According to HSE06 (relaxed in HSE06), F on O's site in amorphous In-Ga-Zn oxide (In:Ga:Zn = 1:1:4) (at an O site originally bonded to Ga at 1.84 Å, Zn at 1.99 Å, In at 2.18 Å, Zn at 2.25 Å, Fermi level at the conduction band minimum, against ½F2 and ½O2) (remark: a learned potential made the glass; not checked against measurements; one site in one model; in a larger cell the conduction band may take its electrons) has a formation energy (charge -1) of 0.09 eV.
According to RPBE, the Σ11 (113)[1-10] symmetric tilt grain boundary in CsCl-type RhAl (remark: not checked against measurements) has a grain boundary energy of 1.270 J/m².
At the HSE06 on r²SCAN geometries level, an O atom (bonded to 1 In, 1 Ga and 2 Zn; to 1 In, 1 Ga and 1 Zn without the defect; 2.77 Å from the defect) at interstitial H (charge -1; as a hydroxyl; nearest metals Zn at 2.3 Å, Ga at 2.5 Å, In at 2.7 Å, In at 2.7 Å and In at 2.7 Å) in amorphous In-Ga-Zn oxide (In:Ga:Zn = 3:2:1) (remark: such values missed their lab check; a learned potential made the glass; it may ionize in a larger cell; metals trap two of the electrons, and in HSE06 such forms are almost never as stable as charge +1; includes a lasting rearrangement of the glass) shows a quadrupole coupling C_Q of ¹⁷O of 3.04 MHz.
At the r²SCAN+rVV10 level, an F atom (bonded to Mo; one of 4 alike) of intact adsorbed MoF6 on clean amorphous InGaZnO₄ surface (θ = 0.86 nm⁻²) (remark: one small patch, and a learned potential made the glass; partly dissociated, with a bond stretched by over 18%; a bond of the surface opens) shows a bond length F-Mo of 1.84 Å and a height above the adsorbate-free surface's top heavy atom of 1.9 Å.
At the CCSD(T)//ωB97X-D3(BJ) level, the loss of one Cu atom from Cu(C₂H₄) to give C₂H₄ in the gas phase (remark: not checked against measurements) shows a bond dissociation energy at 0 K of 0.27 eV.
According to r²SCAN with HSE06 band edges, the Si_{O} defect in B-Nb₂O₅ (2-coordinate 8f site with Nb neighbors at d_mean = 1.94 Å, in the growth limit that most favors the defect, μ_Si = -2.67 eV and μ_O = -3.19 eV taking the pure elements as zero) (remark: not checked against measurements) has a formation energy with Fermi level at valence band top (charge +4) of -9.62 eV.
According to r²SCAN+rVV10, a single Cr adatom on suspended graphene containing a triple vacancy (remark: this method missed its lab check) has a binding energy (at its deepest site, against the free atom, positive if bound) of 5.80 eV, an energy relative to bulk Cr (at its deepest site) of -2.05 eV and an energy relative to an adatom on the pristine sheet (at its deepest site) of -5.39 eV.
According to ωB97M-V//ωB97X-D3(BJ), the gas-phase dissociation RuCpH(CO)⁻ → RuCp(CO)⁻ + H (remark: not checked against measurements) has a dissociation energy at 0 K of 3.29 eV.
According to ωB97M-V without VV10//ωB97X-D3(BJ), gaseous SnCl3(OtBu) (name: (tert-butoxo)trichlorotin) (remark: not checked against measurements) has a mean static electronic polarizability of 19.6 Å³.
At the ωB97M-V//ωB97X-D3(BJ) level, gaseous Mo(cod) (name: (1,5-cyclooctadiene)molybdenum) (remark: the singlet is spin-contaminated, so the true gap is probably about twice this) shows an electronic energy of the singlet relative to the triplet of 0.23 eV.
According to r²SCAN+rVV10, an O atom (bonded to C and Si, and to Al of the surface) of intact adsorbed SiMe3(OMe) on amorphous Al2O3 with 7.2 OH per nm² (coverage 0.90 per nm²) (remark: one small patch, and a learned potential made the glass; the surface is metastable, as it has a lower form) has a bond length O-C of 1.45 Å, a bond length O-Si of 1.73 Å, a bond length O-Al (to the surface) of 1.98 Å and a height above the adsorbate-free surface's top heavy atom of 0.0 Å.
At the ωB97M-V//ωB97X-D3(BJ) level, the gas-phase dissociative ionization e⁻ + Ag(MeCp) → Ag + MeCp⁺ + 2 e⁻ (remark: not checked against measurements; a ground state's spin is unsure) shows a thermochemical threshold energy at 0 K of 9.43 eV.
At the PBE0-D3(BJ) level, the gas-phase reaction [ZnCl(OtBu)]2 → 2 ZnCl(OtBu) (remark: not checked against measurements) shows a dissociation enthalpy at 298 K of 193.1 kJ/mol and a reaction entropy at 298 K and 1 bar of 184 J/(mol K).
According to r2SCAN meta-GGA, an O atom (bonded to 4 In at 2.13 to 2.31 Å) in amorphous In-Ga oxide (In:Ga = 2:1) (defect-free, quenched sample 1) (remark: such values missed their lab check; a learned potential made the glass) has a quadrupole coupling C_Q of ¹⁷O of -2.74 MHz and a field-gradient asymmetry η of 0.73.
At the HSE06 hybrid DFT level, Hᵢ–P_{Se} in 2H-Se₂W in No. 194 (2H polytype, at the measured lattice, charge 0, C3v symmetry, local vibrational mode: the 2nd highest of 4, a bend or wag of H across its bond to P, 2-fold degenerate) shows a harmonic wavenumber of 650 cm-1.
At the rev-vdW-DF2//r²SCAN+rVV10 level, the reaction PH2C(CH3)3(g) → PHC(CH3)3* + H* (dissociative adsorption) at two neighbouring rebonded atoms at a step's foot (bare Si and bare Si) on Si(001)-(2×1) with SB steps having rebonded edges and H passivation away from the reaction site (4.73 nm² supercell) (remark: not checked against measurements) shows an adsorption energy before reaction (negative if bound) of -1.69 eV and a reaction energy (from the separated reactants to the product) of -2.79 eV.
According to a collision-limit estimate on PBE0-D3(BJ) with Lindemann falloff, the gas-phase reaction Al(CH3O)I2 → AlI2 + CH3O (remark: not checked against measurements) has a log10 of an upper bound on the rate constant in s⁻¹ (300 °C, in 100 Pa of N2) of -20.1.
According to r²SCAN-D4//ωB97X-D3(BJ), the reaction InI₃(g) + e⁻ → InI₂⁺(g) + I(g) + 2e⁻ (remark: not checked against measurements) has a thermochemical threshold energy at 0 K of 9.98 eV.
According to PBEsol + Boltzmann transport with a constant mean free path, LaRe2Si2 in Imma (r2SCAN structure, axes a < b < c) (remark: not checked against measurements) has a transverse orbital magnetoresistance Δρ/ρ (averaged over three axes, with field times mean free path at 100 T nm) of 1.8 %, a transverse orbital magnetoresistance Δρ/ρ (averaged over three axes, with field times mean free path at 1000 T nm) of 58 %, a longitudinal orbital magnetoresistance Δρ/ρ (averaged over three axes, with field times mean free path at 100 T nm) of 0.79 % and a longitudinal orbital magnetoresistance Δρ/ρ (averaged over three axes, with field times mean free path at 1000 T nm) of 18 %.
According to harmonic transition-state theory on optB88-vdW//rev-vdW-DF2, the reaction Rh(cod)* → Rh(cyclo[CH2CH2CHCHCH2CHCHCH])* + H* on Rh(111) (cod: 1,5-cyclooctadiene) (remark: the same calculation in rev-vdW-DF2 missed its lab check on barriers) has a log10 of the forward rate constant in s⁻¹ (200 °C) of 2.4, a log10 of the forward rate constant in s⁻¹ (300 °C) of 4.2, a log10 of the forward rate constant in s⁻¹ (400 °C) of 5.4 and a log10 of the backward rate constant in s⁻¹ (300 °C, per site at unit coverages) of 4.8.
At the r²SCAN+rVV10 level, the reaction GaCl3* + PMe3(g) → GaCl3(PMe3)* at a top Ga atom (originally bonded to 3 O) on pristine β-Ga₂O₃(010) (1.37 nm² supercell) (remark: not checked against measurements; a state may be metastable; the surface is metastable, as it has a lower form) shows a reaction energy of the ligand's uptake of -1.12 eV.
According to PBE0-D3(BJ)//ωB97X-D3(BJ), the gas-phase reaction Ru(tmm)(CO)2 + Si(NH2)(OSiH3)3 → RuH(NHSi(OSiH3)3)(tmm)(CO)2 (second reactant: a molecular model of an amino group on oxide; surface modeled: silicon oxynitride; tmm: trimethylenemethane) (remark: not checked against measurements; the pair has a much lower bound form, so the molecule may stay on the site instead; a species has a lower, rearranged form; a species is a high-lying triplet, not what would really form) has a reaction enthalpy at 298 K of 139.0 kJ/mol.
At the detailed balance with unit sticking on r²SCAN+rVV10//rev-vdW-DF2 level, Al(N(CH3)2)2(acac) adsorbed on Al/Sc-terminated Al3Sc(111) (acac: acetylacetonate) (remark: the same calculation in rev-vdW-DF2 missed its lab check on binding energies) shows a log10 of the desorption rate constant in s⁻¹ (200 °C) of -2.4, a log10 of the desorption rate constant in s⁻¹ (300 °C) of 1.6 and a log10 of the desorption rate constant in s⁻¹ (400 °C) of 4.4.
According to rev-vdW-DF2 on r²SCAN+rVV10 geometries, one W atom on free-standing monolayer h-BN with a six-atom hole (one ring) whose 6 rim atoms each carry one H (remark: the same calculation in r2SCAN+rVV10 missed its lab check; a lower state that displaces an atom of the sheet isn't counted) has a binding energy (at its deepest site, against the free atom, positive if bound) of 0.47 eV and an energy relative to an adatom on the pristine sheet (at its deepest site) of -0.13 eV.
At the TASK on r²SCAN+rVV10 geometries level, the Al(111)/w-Al₀.₆₇Sc₀.₃₃N(0001)/Al(111) capacitor in short circuit (single-domain ordered-alloy slab with 10 cation planes, minority cations forming zigzag chains, fcc aluminum strained to fit the slab, atomically abrupt interfaces) (remark: not checked against measurements; an electrode reconstructed) shows an out-of-plane electric field in the film (negative if it opposes the polarization) of 0.9 MV/cm.
According to PBEsol ΔSCF on r²SCAN+rVV10 geometries, a surface W atom (bonded to H and 10 W, and to Cl of the adsorbate; level with the adsorbate-free surface's top heavy atom) beside reacted HfCp2Cl2 (split into C10H9ClHf (on W), H (on W) and Cl (on W)) on bare W(110) surface (θ = 0.88 nm⁻²) (remark: its lab check passed, but had no case like this; other products may be lower) has a core-level W 4f7/2 binding energy (from the Fermi level, calibrated to one measured line) of 31.35 eV and a core-level W 4f7/2 binding-energy shift (relative to the substrate's own line) of -0.04 eV.
According to DFT-LDA, wurtzite AlN doped with 25% Sc on the cation sites ((0001) epitaxial film, -1% biaxial strain, alloy modeled by one Al₃₆Sc₁₂N₄₈ SQS) (remark: the same calculation in r2SCAN+rVV10 missed its lab check) has an electromechanical coupling kt² of 14.5 %.
At the r²SCAN + a Boltzmann size-effect model level, C14 Be₂Re (J ∥ [112̄0] on (0001), single crystal, Fuchs-Sondheimer-type diffuse surfaces with p = 0) (remark: not checked against measurements; its bulk resistivity comes from a calculation that missed its lab check) shows a thin-film resistivity at 295 K (5 nm thick) of 25.7 μΩ cm, a thin-film resistivity at 295 K (10 nm thick) of 21.6 μΩ cm and a thin-film resistivity at 295 K (20 nm thick) of 19.4 μΩ cm.
According to r²SCAN with a full core hole, an O atom (neighbours Zn at 1.93 Å (which has 5 O), Zn at 1.98 Å (4 O), Zn at 2.01 Å (4 O), In at 2.25 Å (6 O)) in amorphous In-Zn oxide (In:Zn = 1:1) (defect-free, quenched sample 3, 1 eV broadening, energy scale calibrated to ZnO's measured peak) (remark: not checked against measurements; a learned potential made the glass) has a peak cross-section of the O K-edge absorption (1st of 3 peaks) of 0.95 Mb, a peak cross-section of the O K-edge absorption (2nd of 3 peaks) of 0.97 Mb and a peak cross-section of the O K-edge absorption (3rd of 3 peaks) of 0.42 Mb.
According to r²SCAN with semicore states, an In atom (bonded to 5 O at 2.05 to 2.24 Å) in amorphous In-Ga-Zn oxide (In:Ga:Zn = 1:2:1) (defect-free, quenched sample 2) (remark: such values missed their lab check, which had only other elements; a learned potential made the glass) has a quadrupole coupling C_Q of ¹¹⁵In of 279 MHz.
According to transition-state theory on ωB97M(2)//PBE0-D3(BJ), the gas-phase reaction PEt3 → PHEt2 + C2H4 (remark: not checked against measurements) has a log10 of the high-pressure rate constant in s⁻¹ (200 °C) of -20.8, a log10 of the high-pressure rate constant in s⁻¹ (300 °C) of -14.7 and a log10 of the high-pressure rate constant in s⁻¹ (400 °C) of -10.5.
At the ωB97X-D3(BJ) level, gaseous ClF⁻ (doublet, anion of: chlorine monofluoride) shows a Hirshfeld charge on the Cl atom of -0.52 e, a Hirshfeld charge on the F atom of -0.48 e, a Hirshfeld spin population on the Cl atom of 0.56 and a Hirshfeld spin population on the F atom of 0.44.